According to r2SCAN+D3(BJ), a neutral vacancy on the gallium sublattice in Ga₂Ru₂LaB in P4/mmm (24-atom supercell, referenced to the pure elements) has a defect formation energy of 2.88 eV. According to DFT (r2SCAN), a neutral La vacancy in LaCo2B2 in I4/mmm (25-atom cell) has an average DOS within approximately ±0.4 eV of the Fermi level of 0.389 states/eV per atom. According to DFT (PBEsol), a neutral iodine-on-tellurium antisite defect in K₂TeBr₄I₂ in I4/m (36 atoms/cell) has a theoretical E_gap (HOMO-LUMO) of 0.139 eV. At the optB86b-vdW level, FeAgCuO4 in C2/c shows an average DOS within approximately ±0.4 eV of the Fermi level of 0.524 states/eV per atom, a spin polarisation in the vicinity of the Fermi level of -41.06 % and a max. atomic spin moment m_s of 1.835 Bohr magnetons. According to AM05, infinite-layer CuCaO₂ has an average DOS within approximately ±0.4 eV of the Fermi level of 0.207 states/eV per atom. According to DFT (PBEsol), the (100) surface of EuAgSeF in P4/nmm (10.2 Å film) has an average DOS within approximately ±0.2 eV of the Fermi level of 2.274 states/eV per atom, a spin polarisation in the vicinity of the Fermi level of 98.43 % and a max. atomic spin moment m_s of 6.701 Bohr magnetons. At the rev-vdW-DF2 level, a neutral bismuth-on-tin antisite defect in Hf₄SnC₂Bi in P-6m2 (32 atoms/cell) shows an average DOS within approximately ±0.4 eV of the Fermi level of 0.420 states/eV per atom. At the DFT (PBEsol) level, Hf₂MgC in R3m shows a formation energy per atom of -0.50 eV per atom. According to rVV10, a 2D sheet of Zr₂SSeTe₂ in Pm (number of layers: 2) has an average DOS within approximately ±0.2 eV of the Fermi level of 0.211 states/eV per atom. At the AK13 level, CdMgRb₂F₆ in P4/mmm shows a theoretical largest gap near E_F of 6.657 eV and a theoretical E_gap (HOMO-LUMO) of 6.657 eV. At the SevenNet-0 (machine-learned potential) level, YCa₈ in I4/mmm shows a G_VRH of 7.34 GPa, a Hill-averaged Young's modulus of 19.39 GPa, a single-crystal elastic constant C11 of 29.22 GPa, a single-crystal elastic constant C12 of 10.08 GPa, a single-crystal elastic constant C13 of 14.67 GPa and a single-crystal elastic constant C33 of 24.63 GPa. Experiment gives VN (NaCl type, Fm-3m) a band gap of 0 eV (a metal, no gap). According to optB86b-vdW, WC-type vanadium mononitride has a theoretical E_gap of 0.00 eV.